DFT results

With r2SCAN ΔSCF on r2SCAN+rVV10 geometries, we obtain for an F atom (bonded to Zr of the surface) of reacted CF2 (split into CHFO (with OH from the slab, on Zr) and F (on Zr)) on hydroxylated monoclinic ZrO2(-111), with 4.5 bridging OH per nm² (coverage 0.75 per nm²) (remark: its lab check passed, but had no case like this; other products may be lower) a core-level F 1s binding energy (from the vacuum level of the adsorbate-free surface, calibrated to one measured line) of 688.43 eV.
Calculations on an added F atom (bonded to 1 Si at 1.60 Å; 0.8 Å into the amorphous SiO2 from the interface at the Si face (0001) of 4H-SiC) at a Si dangling bond (backed by three C) with added F (charge 0; at the interface at the Si face (0001) of 4H-SiC) in a stack of nitrided SiO2 on the 4H-SiC{0001} faces with PBEsol ΔSCF on HSE06 geometries (remark: atoms' shifts narrowly missed their lab check; one small model of the interface) yield a core-level F 1s binding energy (from the valence band maximum of 4H-SiC, calibrated to one measured line) of 684.74 eV.
With r2SCAN ΔSCF on r2SCAN+rVV10 geometries, we obtain for an F atom (in BF2; bonded to B) of reacted BF3 (split into BF2 (on N and Si) and F (on Si)) on bare β-Si3N4 (0001) surface (coverage 0.67 per nm²) (remark: its lab check passed, but had no case like this; the surface is metastable, as it has a lower form; other products may be lower) a core-level F 1s binding energy (from the vacuum level of the adsorbate-free surface, calibrated to one measured line) of 693.79 eV.
With r2SCAN ΔSCF on r2SCAN+rVV10 geometries, we obtain for an F atom (bonded to Mo, and to Zn of the surface; one of 2 alike) of intact adsorbed MoF6 on ZnO(10-10) (wurtzite), fluorinated, 11.9 F per square nanometre (coverage 0.75 per nm²) (remark: its lab check passed, but had no case like this; the surface is metastable, as it has a lower form; partly dissociated, with a bond stretched by over 18%; at best metastable, as a reacted form is lower; a bond of the surface opens) a core-level F 1s binding energy (from the vacuum level of the adsorbate-free surface, calibrated to one measured line) of 691.67 eV.
Calculations on an F atom (in F5W; bonded to W; F-W 1.89 Å; one of 4 alike) of the adsorbed product of the step WF6 → WF5* + F* on bare Pd(111) (coverage 0.95 per nm²) with PBEsol ΔSCF on r2SCAN+rVV10 geometries (remark: its lab check passed, but had no case like this; the product may have lower forms) yield a core-level F 1s binding energy (from the Fermi level, calibrated to one measured line) of 683.68 eV.
With r2SCAN ΔSCF on r2SCAN+rVV10 geometries, we obtain for a surface F atom (bonded to 2 Al; 0.3 Å below the adsorbate-free surface's top heavy atom; one of 2 alike) beside reacted CF2 (split into C (on Al and N) and 2 × F (on Al)) on AlN(0001), with three F for every four top Al atoms (coverage 1.00 per nm²) (remark: its lab check passed, but had no case like this; the slab has an unscreened polarization field; the slab's own field lowers the top's lines by roughly 0.55 eV against the substrate's; other products may be lower) a core-level F 1s binding energy (from the vacuum level of the adsorbate-free surface, calibrated to one measured line) of 692.83 eV.
Calculations on an F atom (bonded to Hf of the surface) of reacted MoF6 (split into F4Mo (on Hf and O) and 2 × F (on Hf)) on bare, unpassivated (001) surface of the monoclinic polymorph of HfO2 (coverage 0.95 per nm²) with HSE06 ΔSCF on r2SCAN+rVV10 geometries (remark: its lab check passed, but had no case like this; the surface is metastable, as it has a lower form; other products may be lower) yield a core-level F 1s binding energy (from the vacuum level of the adsorbate-free surface, calibrated to one measured line) of 689.68 eV.
With r2SCAN ΔSCF on HSE06 geometries, we obtain for an added F atom (bonded to 1 Ga at 1.77 Å; 1.0 Å into the amorphous SiO2 from the interface at the Ga face (0001) of GaN) at an O vacancy with added 2 F (charge 0; 0.9 Å into the amorphous SiO2 from the interface at the Ga face (0001) of GaN) in a stack of SiO2 on the polar faces of GaN (remark: atoms' shifts narrowly missed their lab check; one small model of the interface) a core-level F 1s binding energy (from the valence band maximum of GaN, calibrated to one measured line) of 682.22 eV.